Simulation summary

Within PET-OMAD-S (machine-learned potential), MoSi2C3 (space group No. 119) is found to have a C44 of 72.62 GPa, a ν (Hill average) of 0.344, a longitudinal wave velocity of the polycrystalline aggregate of 8.146 km s⁻¹, a polycrystalline shear wave velocity of 3.977 km s⁻¹ and a θ_D^el of 595.9 K.
Within PET-OMAD-S+D3(BJ) (machine-learned potential), Ga2CS (space group No. 115) is found to have a C44 of 66.14 GPa, a ν (Hill average) of 0.263, a longitudinal wave velocity of the polycrystalline aggregate of 6.309 km s⁻¹, a polycrystalline shear wave velocity of 3.577 km s⁻¹ and a θ_D^el of 477.3 K.